Computed values

fcc Cu(111) / 3 atomic planes of Ta-terminated rock-salt TaN(111) / hcp Ru(0001) junction, bottom layer first, near-coincidence cell with 13, 9 and 12 surface unit cells, strain no more than 1.4%, twist angles between neighbouring crystals' close-packed directions θ_1 = 14°, θ_2 = 30° / DFT-r2SCAN (remark: an idealized interface) / net Bader charge per area of the lower Cu: -4.5 e/nm² / net Bader charge per area of the TaN: 10.3 e/nm² / net Bader charge per area of the upper Ru: -5.7 e/nm²
the fcc Cu(111) / about 10 Å of melt-quenched Ti3SiN4 / fcc Cu(111) junction, the lowest in energy of 3 small samples, listed from the bottom up, close-packed rows parallel, the two leads aligned / DFT-r2SCAN (remark: a learned potential made the glass) / net Bader charge per area of the lower Cu: -2.8 e/nm² / net Bader charge per area of the Ti3SiN4: 2.6 e/nm² / net Bader charge per area of the upper Cu: 0.2 e/nm²
fcc Cu(111) / bcc Mo(110) junction, lowest-energy of 3 small configurations, bottom to top, 10:8 surface-cell matching, strain up to 0.9%, close-packed rows rotated 6° between crystals, ~25% of atoms randomly swapped between the two interface planes / DFT-r2SCAN (remark: the mixing is imposed, and needn't be stable) / net Bader charge per area of the lower Cu: -3.5 e/nm² / net Bader charge per area of the upper Mo: 3.5 e/nm²
the fcc Cu(111) / fcc Ir(111) junction, the lowest in energy of 3 small samples, listed from the bottom up, matched at 13:12 surface cells, strained by up to 1.7%, each crystal's close-packed rows turned from the last one's by 16°, with about 50% of the atoms exchanged at random between the two interfacial planes / DFT-r2SCAN (remark: the mixing is imposed, and needn't be stable) / net Bader charge per area of the lower Cu: 4.4 e/nm² / net Bader charge per area of the upper Ir: -4.4 e/nm²